DFT results

At the LDA on PBEsol geometries level, randomly distributed substitutional P on Al sites in NiAl (nickel monoaluminide) (#221) (2.8 per 100 lattice sites, or 6% of the Al sites) shows a N(EF) of 0.38 states/(eV atom). At the GGA-PBEsol level, randomly placed Ru atoms on Ta sites in Ta (Im-3m) (3.0 per 100 lattice sites) shows a N(EF) of 1.1 states/(eV atom). At the r2SCAN meta-GGA level, a free-standing (111) slab, 0.65 nm thick, of HfN (hafnium nitride) (#225) (5 atomic layers, both faces Hf-terminated) (remark: magnetic here, unlike the bulk, perhaps spuriously) shows a N(EF) of 0.521 states/(eV atom). At the PBEsol on rescaled r2SCAN geometries level, a free-standing [100] NW (diameter 1.48 nm) of HfSi₂ (hafnium disilicide) (#63) (39 atoms per repeat, as Hf13Si26) (remark: partly reconstructed from the ideal cut) shows a N(EF) of 0.410 states/(eV atom). According to r2SCAN meta-GGA, a free-standing 0.87 nm diameter [0001] nanowire of TaSi2 (P6222) (27 atoms per repeat, as Ta9Si18) (remark: partly reconstructed from the ideal cut; magnetic here, unlike the bulk, perhaps spuriously) has a N(EF) of 0.318 states/(eV atom). At the LDA on PBEsol geometries level, randomly placed P atoms on Al sites in CuAl2 (I4/mcm) (6.2 per 100 lattice sites, or 9% of the Al sites) shows a N(EF) of 0.29 states/(eV atom). According to GGA-PBEsol, amorphous Ti₆₀Al₁₅O₂₅ (a-Ti₆₀Al₁₅O₂₅) (melt-quenched) (remark: a learned potential made the glass) has a DOS at the Fermi level of 0.77 states/(eV atom). At the RPBE on rescaled r2SCAN geometries level, a free-standing (110) slab, 0.63 nm thick, of TaC (tantalum carbide) (#225) (4 atomic layers) shows a N(EF) of 0.354 states/(eV atom). At the PBEsol + non-self-consistent spin-orbit coupling on rescaled r2SCAN geometries level, a free-standing 1.88 nm thick (101) film of Os2Al3 (I4/mmm) (31 atomic layers, both faces Al-terminated and cut 0.59 Å above the next Al layer) (remark: functionals differ widely on its moments; run without spin, though it may be magnetic) shows a N(EF) of 0.397 states/(eV atom). According to r2SCAN meta-GGA, a free-standing [001] NW (diameter 0.45 nm) of Pt₂Si (diplatinum silicide) (#139) (6 atoms per repeat, as Pt4Si2) (remark: partly reconstructed from the ideal cut) has a smeared DOS at EF (Fermi level inside the gap) of 0.461 states/(eV atom). At the RPBE on rescaled r2SCAN geometries level, a free-standing 1.48 nm thick (01-12) film of Pt2Al3 (P-3m1) (21 atomic layers) shows a N(EF) of 0.325 states/(eV atom). At the GGA-PBEsol level, amorphous Ir₄₅Ta₃₀N₂₅ (a-Ir₄₅Ta₃₀N₂₅) (melt-quenched) (remark: a learned potential made the glass) shows a DOS at the Fermi level of 0.50 states/(eV atom). At the PBEsol + non-self-consistent spin-orbit coupling on rescaled r2SCAN geometries level, a free-standing (110) slab, 2.96 nm thick, of Rh (rhodium) (#225) (22 atomic layers) (remark: functionals differ widely on its moments) shows a N(EF) of 1.37 states/(eV atom). According to PBEsol on rescaled r2SCAN geometries, a free-standing (101) slab, 2 nm thick, of Al₃Zr (zirconium trialuminide) (#139) (D023 structure, 41 atomic layers, both faces Al-terminated and cut 0.49 Å above the next Al layer) has a N(EF) of 0.457 states/(eV atom). According to LDA on PBEsol geometries, randomly distributed substitutional Pt on W sites in W (tungsten) (#229) (12.0 per 100 lattice sites) has a N(EF) of 0.64 states/(eV atom). At the r2SCAN on PBEsol geometries level, randomly distributed substitutional V on Si sites in V₃Si (trivanadium silicide) (#223) (6.2 per 100 lattice sites, or 25% of the Si sites) shows a N(EF) of 1.2 states/(eV atom). At the RPBE on rescaled r2SCAN geometries level, a free-standing (100) slab, 0.92 nm thick, of Mo₃Si (trimolybdenum silicide) (#223) (7 atomic layers, both faces Mo/Si-terminated) shows a N(EF) of 0.751 states/(eV atom). According to PBEsol + non-self-consistent spin-orbit coupling on rescaled r2SCAN geometries, a free-standing (111) slab, 1.19 nm thick, of Au (gold) (#225) (5 atomic layers, with 6.8 N atoms/nm² adsorbed in an ordered layer on the top face) has a density of states at the Fermi energy per conductor atom of 0.339 states/(eV atom). At the GGA-PBEsol level, amorphous Ir₆₀Ta₁₅N₂₅ (a-Ir₆₀Ta₁₅N₂₅) (melt-quenched) (remark: its elements have begun to separate, so it may depend on the cell's size; a learned potential made the glass) shows a DOS at the Fermi level of 0.67 states/(eV atom). According to RPBE on rescaled r2SCAN geometries, a free-standing (112) slab, 0.47 nm thick, of Al₃Hf (#139) (D022 structure, 2 atomic layers) has a N(EF) of 0.285 states/(eV atom). According to GGA-PBEsol, amorphous Ti54W36N10 (melt-quenched) (remark: a learned potential made the glass) has a DOS at the Fermi level of 0.95 states/(eV atom). At the PBEsol + non-self-consistent spin-orbit coupling on rescaled r2SCAN geometries level, a free-standing (112̄0) slab, 1.05 nm thick, of Pd₂Al₃ (#164) (5 atomic layers) shows a N(EF) of 0.330 states/(eV atom). According to r2SCAN on PBEsol geometries, randomly placed I atoms on Ru sites in Ru (P63/mmc) (6.2 per 100 lattice sites) has a N(EF) of 0.83 states/(eV atom). At the LDA on PBEsol geometries level, randomly placed interstitial C atoms in CoSi (P213) (6.2 per 100 lattice sites, begun with parallel moments) (remark: the interstitials may not be on their most stable site; a cell changed shape, which a film might not allow; not fully relaxed) shows a N(EF) of 0.35 states/(eV atom).